First-principles data

When the transition state of the gas-phase reaction HfCl4 + SiF(OSiH3)3 → HfCl3F + SiCl(OSiH3)3 (singlet path; second reactant: a molecular model of a fluoride; surface modeled: silica) is calculated with ωB97X-D3(BJ) (remark: another of the model's groups binds in the highest saddle, which may lie too low), the r(Si–Cl) for the bond being formed is 2.37 Å and the Mayer bond order of the forming Si-Cl bond is 0.59.

We ran ωB97X-D3(BJ) on the saddle point for the gas-phase SiHCl3 + SiH(CH3)3 → SiH2Cl2 + SiCl(CH3)3 ligand-exchange reaction (singlet-state reaction) and found that its r(Si–Cl) for the bond being formed is 2.58 Å and its Mayer bond order of the forming Si-Cl bond is 0.41.

We ran ωB97X-V on TS(W(CO)5 + SiH2Cl2 → W(SiH2Cl)Cl(CO)5, gas-phase oxidative addition) (singlet-state reaction) and found that its Si-Cl distance (breaking bond) is 2.22 Å, its Mayer bond order of the scissile silicon–chlorine bond is 0.83, its r(W–Si) for the bond being formed is 3.00 Å, its Mayer bond order of the forming W-Si bond is 0.31, its r(W–Cl) for the bond being formed is 2.58 Å and its Mayer bond order of the forming W-Cl bond is 0.39.

When gas-phase ligand exchange between SiHCl3 and SiH3N(CH3)2 to form SiHCl2N(CH3)2 and SiH3Cl is calculated with ωB97X-D3(BJ), the r(Si–Cl) of the reacting bond in the first reactant is 2.03 Å, the Mayer bond index for the Si-Cl bond that reacts in the first reactant is 1.22, the Si Hirshfeld charge (first reactant) is 0.35 e, the length of the reacting Si–N bond in the second reactant is 1.72 Å, the MBO of the reacting Si–N bond in reactant 2 is 1.11 and the Hirshfeld charge at the Si center of the second reactant is 0.34 e.

When the reactant complex of the gas-phase ligand exchange WOCl4 + SiH3N(CH3)2 → WO(N(CH3)2)Cl3 + SiH3Cl (spin-zero state) is calculated with ωB97X-D3(BJ), the r(Si–Cl) for the bond made in the reaction is 3.14 Å and the silicon-chlorine bond order from Mayer analysis for the bond that the reaction forms is 0.07.

When the transition state of the gas-phase ligand exchange TiCl4 + SiH2Cl2 → TiHCl3 + SiHCl3 (singlet path) is calculated with ωB97X-D3(BJ), the r(Si–Cl) for the bond being formed is 2.26 Å and the Mayer bond order of the forming Si-Cl bond is 0.70.

We ran B3LYP-D4/C-PCM on the second transition state in the aqueous cleavage of the Si-Cl bond of Si(OSiH3)3-Cl (a cluster model of SiO2 with leftover Cl) by F⁻ (3 further explicit waters, etchant at 1 mol/L, associative path; at this point: Si-Cl breaks) and found that its length of the Si–Cl bond to the leaving group is 2.691 Å and its imaginary frequency (absolute value) is 89 cm⁻¹.

We ran ωB97X-D3(BJ) on gaseous SiCl(OMe) (name: chloro(methoxo)silicon) and found that its Si–Cl separation is 2.111 Å, its Si–O separation is 1.624 Å and its bond angle ∠(Cl–Si–O) is 103 °.

When gaseous SiCl3 (name: silicon trichloride) is calculated with ωB97X-D3(BJ), the center-to-ligand Si-Cl separation is 2.039 Å and the Cl-Si-Cl bond angle is 109 °.

When the reactant complex of the gas-phase reaction HfCp2Cl2 + cyclo[OSiH2OSiH2OSiH2] → Hf(OSiH2OSiH2OSiH2Cl)Cp2Cl (singlet; second reactant: a molecular model of a siloxane ring of three Si; surface modeled: silica) is calculated with ωB97X-D3(BJ), the r(Si–Cl) for the bond made in the reaction is 3.47 Å and the silicon-chlorine bond order from Mayer analysis for the bond that the reaction forms is 0.03.

When the first-order saddle point on the gas-phase addition pathway from MoOF4 + SiH2Cl2 to Mo(SiH2ClO)ClF4 (singlet-state reaction) is calculated with ωB97X-D3(BJ), the Si-Cl distance (breaking bond) is 2.40 Å, the Mayer bond order of the scissile silicon–chlorine bond is 0.56, the r(Mo–Cl) for the bond being formed is 2.46 Å, the Mayer bond order of the forming Mo-Cl bond is 0.71, the r(Si–O) for the bond being formed is 1.86 Å and the Mayer bond order of the forming Si-O bond is 0.61.

We ran ωB97X-D3(BJ) on the SiHCl3 + (CH3)2NNH2 → SiHCl2NHN(CH3)2 + HCl TS (protolysis, gas phase) (singlet-state reaction) and found that its Si-Cl distance (breaking bond) is 2.89 Å, its Mayer bond order of the scissile silicon–chlorine bond is 0.31, its H-N distance (breaking bond) is 1.10 Å, its Mayer bond order of the scissile hydrogen–nitrogen bond is 0.71, its r(Si–N) for the bond being formed is 1.84 Å and its Mayer bond order of the forming Si-N bond is 0.90.

We ran ωB97X-D3(BJ) on gaseous SiCl(NH3)⁺ (singlet, cation of: amminechlorosilicon) and found that its Si–Cl separation is 2.015 Å, its Si–N separation is 2.006 Å and its bond angle ∠(Cl–Si–N) is 93 °.

We ran ωB97X-D3(BJ) on gaseous SiCl2(CO)⁻ (doublet, anion of: carbonyldichlorosilicon) and found that its center-to-ligand Si-Cl separation is 2.176 Å, its Si–C separation is 2.062 Å, its C-Si-Cl bond angle (min.) is 91 °, its maximum bond angle θ(C-Si-Cl) is 94 ° and its Cl-Si-Cl bond angle is 99 °.

We ran ωB97X-D3(BJ) on the transition state of the gas-phase reaction HfCpCl3 + Si(NH2)(OSiH3)3 → Hf(NH2)CpCl2 + SiCl(OSiH3)3 (singlet path; second reactant: a molecular model of an amino group on oxide; surface modeled: silicon oxynitride) (remark: another of the model's groups binds in the highest saddle, which may lie too low) and found that its r(Si–Cl) for the bond being formed is 2.22 Å and its Mayer bond order of the forming Si-Cl bond is 0.77.

When the second transition state in the aqueous cleavage of the Si-Cl bond of SiCl(OH)2-Cl by F⁻ (3 further explicit waters, etchant at 1 mol/L, associative path; at this point: Si-Cl breaks) is calculated with B3LYP-D4/C-PCM, the length of the Si–Cl bond to the leaving group is 2.571 Å and the imaginary frequency (absolute value) is 118 cm⁻¹.